Simulation summary

reaction CoCp(CO)2(g) + 5/2 HCHO(g) → Co(s) + 5/2 C2H2(g) + 9/2 CO(g) + 5/2 H2(g) by r2SCAN+rVV10//rev-vdW-DF2 (remark: this method missed its lab check, putting depositions too far uphill) -> electronic energy change of the reaction, ΔE 8.35 eV, Gibbs reaction energy at 200 °C, all gases at 1 bar each 3.45 eV, Gibbs reaction energy at 300 °C, all gases at 1 bar each 2.59 eV, Gibbs reaction energy at 400 °C, all gases at 1 bar each 1.72 eV
reaction 1/2 [Cu(Me-amd)]2(g) + 1/2 B2H6(g) → Cu(s) + BH2N(C(CH3)(NCH3))(CH3)(g) + 1/2 H2(g), Me-amd: N,N'-dimethylacetamidinate by r2SCAN+rVV10//rev-vdW-DF2 (remark: this method missed its lab check, putting depositions too far uphill) -> electronic energy change of the reaction, ΔE -1.17 eV, Gibbs reaction energy at 200 °C, all gases at 1 bar each -1.61 eV, Gibbs reaction energy at 300 °C, all gases at 1 bar each -1.69 eV, Gibbs reaction energy at 400 °C, all gases at 1 bar each -1.77 eV
the reaction Ni(acac)2(g) + SiH(CH3)3(g) → Ni(s) + SiH3OC(CH3)(CHC(CH3)(O))(g) + 7/2 C2H4(g) + CO2(g), acac: acetylacetonate by rev-vdW-DF2 (remark: this method missed its lab check, putting depositions too far uphill) -> electronic energy change of the reaction, ΔE 3.54 eV, Gibbs reaction energy at 200 °C, all gases at 1 bar each 0.63 eV, Gibbs reaction energy at 300 °C, all gases at 1 bar each 0.10 eV, Gibbs reaction energy at 400 °C, all gases at 1 bar each -0.43 eV
reaction Rh(CH2CHCH2)(CO)2(g) + 7/2 O3(g) → Rh(s) + 5 CO2(g) + 5/2 H2O(g) by rev-vdW-DF2 (remark: this method missed its lab check, putting depositions too far uphill) -> electronic energy change of the reaction, ΔE -27.82 eV, Gibbs reaction energy at 200 °C, all gases at 1 bar each -29.28 eV, Gibbs reaction energy at 300 °C, all gases at 1 bar each -29.62 eV, Gibbs reaction energy at 400 °C, all gases at 1 bar each -29.96 eV
reaction 3 WOF4(g) + 3/2 CH3CH2I(g) → W(s) + 2 WF6(g) + 3 CO(g) + 3 H2(g) + 3/2 HI(g) by RPBE//rev-vdW-DF2 (remark: this method missed its lab check, putting depositions too far uphill) -> electronic energy change of the reaction, ΔE 7.23 eV, Gibbs reaction energy at 200 °C, all gases at 1 bar each 3.39 eV, Gibbs reaction energy at 300 °C, all gases at 1 bar each 2.76 eV, Gibbs reaction energy at 400 °C, all gases at 1 bar each 2.13 eV
reaction MoO2(acac)2(g) + 6 SiH(CH3)3(g) → Mo(s) + 5 Si(CH3)3(OH)(g) + 3 CHCCCH(g) + SiO(g) + 7 H2(g) + CH4(g), acac: acetylacetonate by r2SCAN+rVV10//rev-vdW-DF2 (remark: this method missed its lab check, putting depositions too far uphill) -> electronic energy change of the reaction, ΔE 13.95 eV, Gibbs reaction energy at 200 °C, all gases at 1 bar each 5.66 eV, Gibbs reaction energy at 300 °C, all gases at 1 bar each 4.20 eV, Gibbs reaction energy at 400 °C, all gases at 1 bar each 2.72 eV
reaction Ir(CH2CHCH2)(CO)3(g) + HCHO(g) → Ir(s) + CH2CCH2(g) + 4 CO(g) + 3/2 H2(g) by RPBE//rev-vdW-DF2 (remark: this method missed its lab check, putting depositions too far uphill) -> electronic energy change of the reaction, ΔE 3.42 eV, Gibbs reaction energy at 200 °C, all gases at 1 bar each -0.04 eV, Gibbs reaction energy at 300 °C, all gases at 1 bar each -0.66 eV, Gibbs reaction energy at 400 °C, all gases at 1 bar each -1.27 eV
reaction Ti(N(CH3)2)3Cp(g) + 4 SiH3Cl(g) → TiSi2(s) + CpH(g) + 3 CH3NCH2(g) + 2 SiCl2(g) + 7 H2(g) by rev-vdW-DF2 (remark: this method missed its lab check, putting depositions too far uphill) -> electronic energy change of the reaction, ΔE 6.50 eV, Gibbs reaction energy at 200 °C, all gases at 1 bar each 0.66 eV, Gibbs reaction energy at 300 °C, all gases at 1 bar each -0.40 eV, Gibbs reaction energy at 400 °C, all gases at 1 bar each -1.46 eV